First-principles data

hexagonal LaMgSn (No. 194), neutral Sn antisite on the Mg site, 36-atom simulation cell by DFT-PBEsol => N(E) within ~0.4 eV of EF 0.416 states/eV per atom
tetragonal BaNPt (No. 131), neutral missing Pt atom, 24-atom simulation cell by MGGAC => N(E) within ~0.4 eV of EF 0.437 states/eV per atom
monoclinic Bi2Sb4SeTe8 (No. 12), two-dimensional structure, 2 ML by rVV10 => calculated lowest direct bandgap 0.419 eV
tetragonal Fe2GeLa2Si (No. 99), Al substitutional on Si, 1 in every 4 substituted by DFT-r2SCAN => substitutional energy 1.30 eV